First-principles data

optB88-vdW predicts that Sr₂TiSnO₆ (space group Fm-3m) (biaxially strained by -2% in the (001) plane) has a computed band gap of 3.26 eV.
r2SCAN meta-GGA gives Bi₂FeNiO₆ (space group R3) a magnetic moment of 0.20 μB per atom.
MACE-MPA-0 (machine-learned potential) predicts that SrHfSb₆ (space group Cm) (at p = 6 GPa) has a volume of 25.5 Å³ per atom.
PET-MAD-S 1.6 (machine-learned potential) predicts that CsKCa2Sb2 (space group Pmmm) has a formation energy of -0.70 eV per atom.
r2SCAN+D4 gives In₇CCl₁₂ (space group R-3) (remark: doubtful: it includes the strain energy of another functional's geometry) a formation energy of -0.92 eV per atom.
DFT (PBEsol) gives MgAg (space group Pm-3m) (constrained to the YAg lattice) a bulk modulus of 15 GPa. In the lab, unstrained MgAg (beta', Pm-3m) shows a bulk modulus of 64.8 GPa (single crystal, 350 K, from single-crystal elastic constants).
DFT (PBE) predicts that SrCaF₄ (space group R-3m) has a volume of 15.4 Å³ per atom.
DFT-LDA gives Nb₂CN (space group R-3m) (biaxially strained by +0.5% in the (10-10) plane) a density of states within about 0.2 eV of the Fermi level of 0.318 states/eV per atom and a mean Fermi velocity of 7.308 10⁵ m/s.
DFT (PBEsol) predicts that a nanosheet of AuGaSeTe has a computed band gap of 0.00 eV.
DFT (PBEsol) predicts that monoclinic cadmium orthotellurate (biaxially strained by +3% in the (010) plane, cell otherwise fixed) has a mean distance to the nearest neighbour of 2.054 Å, a shortest distance from O to its first shell of neighbours of 1.962 Å and a longest distance from O to its first shell of neighbours of 1.982 Å.
PBE+U gives Rb2KMnF5 (space group P4/mbm) a formation energy of -2.83 eV per atom.
DFT (PBEsol) predicts that Cs₄MgAs₂Cl₁₂ (space group R-3m) (biaxially strained by +1% in the (10-10) plane, cell otherwise fixed) (remark: doubtful) has a hole mass (harmonic mean over directions) of 1.978 m_e.
r2SCAN meta-GGA gives LaNi₂Sn₂ (space group I4/mmm) a formation energy of -0.54 eV per atom.
rVV10 predicts that boron nitride (space group P-6m2) (at p = 4 GPa) has a lattice constant a of 2.507 Å, a lattice constant c of 6.165 Å, a density of 2.456 g/cm³, a mean distance to the nearest neighbour of 1.448 Å, a shortest distance from B to its first shell of neighbours of 1.448 Å and a longest distance from B to its first shell of neighbours of 1.448 Å. In experiments on BN (phase not stated) at ambient pressure, the density is 2.18 g/cm³ (polycrystal, pyrolytic BN, zero porosity). In experiments on BN (α-BN, graphite type, P-6m2) at ambient pressure, a = 2.504, c = 6.674 Å.
PET-OMat-S (machine-learned potential) gives NbRu₂ (space group Fd-3m) a bulk modulus of 249 GPa.
revPBE predicts that InCuO (space group Cmme) (remark: doubtful: it relaxed to a cell whose proportions differ from the given one's by over 8%) has a formation energy of -0.43 eV per atom.
DFT (PBEsol) predicts that Sn₂Ge₃Se₂Te₃ (space group Cm) (biaxially strained by -3% in the (001) plane) has an energy relative to the unstrained cell of 12.29 meV/atom and a mean in-plane stress, positive in tension of -2.072 GPa.
DFT-LDA predicts that a nanosheet of VMoS₄ has a density of states within about 0.2 eV of the Fermi level of 0.506 states/eV per atom.
DFT (PBE) predicts that Si5GeN8 (space group Pm) (+0.75% biaxial strain in the (001) plane) has a longest distance from Si to its first shell of neighbours of 1.775 Å and a strain normal to the (001) plane of -0.538 %.
DFT (PBEsol) gives Ba₃HfTi₂O₉ (space group Pmm2) (remark: doubtful: it includes the strain energy of another functional's geometry) a formation energy of -3.46 eV per atom.
DFT (PBE) gives Al₄AsSb₃ (space group P3m1) (remark: doubtful: the gap is so narrow that the bands may be inverted) a hole mass (harmonic mean over directions) of 0.183 m_e.
r2SCAN meta-GGA predicts that Ge2Sc2S2Te3 (space group Cm) has a lattice constant a of 12.80 Å, a lattice constant b of 5.721 Å, a lattice constant c of 9.036 Å, a density of 4.776 g/cm³, a mean distance to the nearest neighbour of 2.621 Å and a β of the conventional cell of 134.2 °.
CHGNet 0.3.0 (machine-learned potential) gives hexagonal WSi2 (space group P6222) a shear modulus (Hill average) of 18.86 GPa, a Young's modulus (Hill average) of 53.99 GPa, an elastic constant C11 of 177.8 GPa, an elastic constant C12 of 116.5 GPa, an elastic constant C13 of 98.71 GPa and an elastic constant C33 of 201.7 GPa. When WSi2 (I4/mmm) is measured, the shear modulus is 204 GPa and the Young's modulus is 468 GPa.
r2SCAN meta-GGA gives Mg3Cd2Zn3O8 (space group P3m1) a computed smallest direct gap of 1.056 eV.
TPSS predicts that ScPb₃B₃ (space group R3m) has a density of states within about 0.2 eV of the Fermi level of 0.604 states/eV per atom.
DFT-LDA predicts that beta-molybdenum disilicide (space group P6₂22) has an elastic constant C44 of 152.4 GPa, a Poisson's ratio (Hill average) of 0.212, a longitudinal speed of sound in a polycrystal of 8.293 km/s, a transverse speed of sound in a polycrystal of 5.014 km/s and an elastic Debye temperature of 701.6 K. In experiments on MoSi2 (I4/mmm), the Debye temperature is 684 K. In experiments on MoSi2 (tetragonal, I4/mmm), the Poisson's ratio is 0.167 (about 96% dense, 6.041 g/cc).
DFT (PBE) predicts that niobium metal (space group Fm-3m) has a density of 8.256 g/cm³, a mean distance to the nearest neighbour of 2.979 Å, a lattice constant a of 4.212 Å and a mean distance from the Nb site to its 12 nearest neighbours of 2.979 Å. Experimentally, Nb (Im-3m) has a density of 8.55 g/cm³ (annealed sheet).
WC predicts that PtFe (space group R-3m) (-3% biaxial strain in the (0001) plane) (remark: not the ground state) has a density of states within about 0.4 eV of the Fermi level of 1.200 states/eV per atom and a largest spin moment on one atom of 2.243 μB. Experimentally, unstrained PtFe (CuAuI type, P4/mmm) has an ordered moment of 2.8 μB (for Fe, 300 K, ordered, moment parallel to c, neutron diffraction).
AM05 gives Ag2LiScCl6 (space group Fm-3m) (at 3 GPa) a hole mass (harmonic mean over directions) of 1.249 m_e.
PBE0@PBE gives Ga4SbP3As2 (space group Cm) (+2% biaxial strain in the (001) plane) a computed smallest direct gap of 1.333 eV.
DFT (PBEsol) predicts that La3TiAl2O9 (space group Cmmm) (+0.8% biaxial strain in the (001) plane) has a density of states within about 0.4 eV of the Fermi level of 0.259 states/eV per atom, a spin polarisation near the Fermi level of 33.76 %, a largest spin moment on one atom of 0.625 μB, an energy relative to the unstrained cell of 1.442 meV/atom and a mean in-plane stress, positive in tension of 2.859 GPa.
DFT (PBE) gives copper gallium selenide (space group I4₁/amd) (remark: doubtful: it includes the strain energy of another functional's geometry) an energy relative to the I-42d structure of 180.2 meV/atom.